DFT results

With r2SCAN+SOC, we obtain for the neutral Ca_Bi defect in CaPt7Bi2P2 in I4/mmm (24-atom cell, from the pure elements) (remark: doubtful: it includes the strain energy of another functional's geometry) an energy of formation of -2.0 eV. With r2SCAN+SOC, we obtain for the neutral Rh_Mg defect in Mg2RhGa in P63/mmc (32-atom cell, from the pure elements) (remark: doubtful: it includes the strain energy of another functional's geometry) an energy of formation of -0.5 eV. Calculations on the neutral Ni_Mg defect (14-fold site) in Mg3Ni2In2 in R-3m (28-atom cell, from the pure elements) with DFT-PBEsol yield an energy of formation of 0.3 eV. With DFT-HSE06, we obtain for a neutral Ti vacancy in TiGe3O8 in P2/m (48-atom cell, from the pure elements) (remark: doubtful: it includes the strain energy of another functional's geometry) an energy of formation of 17.2 eV. With DFT-r2SCAN, we obtain for a neutral N interstitial in Fe2GaSi in P4/mmm (32-atom cell, from the pure elements) an energy of formation of 0.7 eV. Calculations on the neutral Mg_Bi defect in Mg6Bi2N in Fm-3m (36-atom cell, from the pure elements) with DFT-HSE06 (remark: doubtful: it includes the strain energy of another functional's geometry) yield an energy of formation of 0.8 eV. Calculations on the neutral v_Ca defect in CaIrNi in C2/m (36-atom cell, from the pure elements) with DFT-PBEsol yield an energy of formation of 2.8 eV. Calculations on the neutral v_Ag defect (site 1 of 4) in Ag3AsO4 in P-1 (32-atom cell, from the pure elements) with DFT-r2SCAN yield an energy of formation of 0.9 eV. Calculations on a neutral B vacancy in W2RuB2 in P4/mbm (30-atom cell, from the pure elements) with PET-OMat-S (machine-learned potential) yield an energy of formation of 1.9 eV. Calculations on the neutral v_O defect (site 6 of 8) in Al2TaNbO8 in Cm (36-atom cell, from the pure elements) with DFT-PBEsol yield an energy of formation of 6.7 eV. With rev-vdW-DF2, we obtain for a neutral C vacancy in Sc4GaC2Sb in P-6m2 (32-atom cell, from the pure elements) (remark: doubtful: it includes the strain energy of another functional's geometry) an energy of formation of 1.9 eV. Calculations on the neutral Ge_Al defect in BaAlGe in P-6m2 (24-atom cell, from the pure elements) with DFT (LDA) (remark: doubtful: it includes the strain energy of another functional's geometry) yield an energy of formation of 0.0 eV. Calculations on the neutral v_O defect (2-fold site) in BaZnCr2O8 in R-3 (36-atom cell, from the pure elements) with DFT-HSE06 yield an energy of formation of 2.0 eV. With DFT-PBEsol, we obtain for the neutral v_Sn defect (4-fold site) in Au4In3Sn2Sb in P3m1 (30-atom cell, from the pure elements) an energy of formation of 1.0 eV. Calculations on the neutral v_U defect in uraninite (UO2) (24-atom cell, O-rich) with DFT-PBEsol yield an energy of formation of -6.2 eV. With DFT-HSE06, we obtain for the neutral Al_Hf defect in HfCu2Al in P63/mmc (32-atom cell, from the pure elements) (remark: doubtful: it includes the strain energy of another functional's geometry) an energy of formation of 1.3 eV. Calculations on the neutral v_Y defect in YB2C2 in P4/mbm (40-atom cell, from the pure elements) with DFT-PBEsol yield an energy of formation of 3.8 eV. Calculations on a neutral Ag interstitial in Mg5LaAg4 in P4/mmm (40-atom cell, from the pure elements) with rev-vdW-DF2 (remark: doubtful: it includes the strain energy of another functional's geometry) yield an energy of formation of 1.1 eV. Calculations on the neutral v_P defect in BaAlP2O8 in P-3m1 (36-atom cell, from the pure elements) with mBEEF (remark: doubtful: it includes the strain energy of another functional's geometry) yield an energy of formation of 14.8 eV. Calculations on the neutral Ag_i defect in Ag5Cu2 in C2/m (35-atom cell, Cu-rich) with GAM (remark: doubtful: it includes the strain energy of another functional's geometry) yield an energy of formation of 4.5 eV. Calculations on a neutral Al vacancy in CaAlB3O7 in Cmme (48-atom cell, from the pure elements) with DFT-HSE06 (remark: doubtful: it includes the strain energy of another functional's geometry) yield an energy of formation of 13.0 eV. With DFT-r2SCAN, we obtain for the neutral v_Y defect (next to 8 Al, 2 Y and 4 Zn) in Y2ZnAl3 in Fmmm (36-atom cell, from the pure elements) (remark: doubtful) an energy of formation of 3.3 eV. With DFT-PBEsol, we obtain for the neutral Mg_Sn defect in Mg2Au4Sn in C2/m (42-atom cell, from the pure elements) an energy of formation of -1.0 eV. Calculations on the neutral Y_i defect in Y6SbTe3S2 in C2/m (36-atom cell, from the pure elements) with MACE-MPA-0 (machine-learned potential) yield an energy of formation of 4.0 eV.